Computed values

Q: What does B3LYP give for Ga₂Al₃BSb₄As₂ in Cm (remark: doubtful: it includes the strain energy of another functional's geometry)?
A: The E_mix (ref. Ga₂Al₃BAs₆ and Ga₂Al₃BSb₆, both Cm) is 29.44 meV atom⁻¹.

Task: estimate the PET-OMAD-S (machine-learned potential) result for HfTa2N in P4/nmm.
Answer: enthalpy of formation -0.93 eV/atom